Calculated properties

compound  case  method  remark  segregation energy from a substitutional site in bulk Mo (negative if bound) (most stable site) [eV]
bcc Mo Σ11 (332)[1-10] symmetric tilt grain boundary containing Pd  one solute atom per 0.93 nm²  r2SCAN meta-GGA  this method missed its lab check  -1.49